{"compound": "amorphous SiO2 with 4.1 OH/nm²", "system": "reaction O-[C4H12NSi]* + Ti(NMe2)4 → O-Ti(NMe2)3* + [C4H12NSi]NMe2 (Ti(NMe2)4 = tetrakis(dimethylamido)titanium) at a full inhibitor layer of bis(dimethylamino)dimethylsilane (bound by SiMe2(NMe2)2 + H* → SiC4H12N* + C2H7N; 2.1 per nm²), less one molecule per cell,, 1.45 nm² supercell, gas pressure 10 Pa", "method": "transition-state theory on HSE06-D3(BJ)//r2SCAN+rVV10", "remark": "not checked against measurements; a higher saddle may lie on the way; an unconfirmed saddle; one patch of a glass that a learned potential made; the reference layer relaxed to a lower form; the slab has a lower form; with estimated vibrations", "log10 of the net turnover frequency in s⁻¹ at 150 °C, neglecting competing reactions": -14.5, "log10 of the net turnover frequency in s⁻¹ at 250 °C, neglecting competing reactions": -12.3, "log10 of the net turnover frequency in s⁻¹ at 350 °C, neglecting competing reactions": -10.8}
{"compound": "amorphous Si3N4 with 4.3 NH2 and 4.3 NH per nm², carrying the product of N-H* + Mo(NtBu)2(NMe2)2 → N-Mo(NtBu)2(NMe2)* + HNMe2", "system": "reaction Mo(NtBu)2(NMe2)* + H2 → MoH(NtBu)2* + HNMe2, 2.33 nm² supercell, gas pressure 10 Pa", "method": "transition-state theory on rev-vdW-DF2//r2SCAN+rVV10", "remark": "not checked against measurements; its edge-sharing tetrahedra may be unusually reactive; one patch of a glass that a learned potential made; the adsorbed and transition states count from slightly different forms of the surface; the reference surface relaxed to a lower form; the slab has a lower form", "log10 of the net turnover frequency in s⁻¹ at 150 °C, neglecting competing reactions": -14.1, "log10 of the net turnover frequency in s⁻¹ at 250 °C, neglecting competing reactions": -11.0, "log10 of the net turnover frequency in s⁻¹ at 350 °C, neglecting competing reactions": -8.8, "log10 of the net turnover frequency in s⁻¹ at 450 °C, neglecting competing reactions": -7.3}